DFT results

Compound  Symmetry  System  Functional  Remark  Result
(10-10) Zr<sub>6</sub>SiSb<sub>2</sub> surface  No. 189  6.5-Å-thick slab  r2SCAN  -  surface energy 1.54 J/m2
Ta<sub>2</sub>V intermetallic  No. 123  -  HSE06  -  calculated band gap 0.00 eV
MnAuZn<sub>2</sub> intermetallic  No. 119  (100) surface plane, 8.0-Å-thick slab  HSE12s  -  work function 4.19 eV
CuBC<sub>4</sub>N<sub>4</sub>  No. 215  In-on-Cu substitution, sublattice concentration 1/4  PBEsol  -  net spin moment of the cell 2 μB
ordered AgSn<sub>0.5</sub>Si<sub>1.5</sub>As<sub>3</sub>  No. 1  -  PBEsol  -  calculated band gap 0.00 eV
magnesium copper phosphide MgCuP  No. 186  (10-10) surface plane, 10.2-Å-thick slab  SCAN+rVV10  doubtful: it includes the strain energy of another functional's geometry  surface energy 1.20 J/m2
Hf<sub>5</sub>In<sub>3</sub> intermetallic  -  (110) surface slab, ~11 Å thick ({100} of the parent cubic lattice)  r2SCAN  -  density of states within about 0.2 eV of the Fermi level 0.930 states/eV per atom
ordered Mg<sub>0.5</sub>Zn<sub>0.5</sub>O  No. 156  neutral Zn vacancy, 36-atom supercell  LDA  -  net spin moment of the cell 2 μB; largest spin moment on one atom 0.331 μB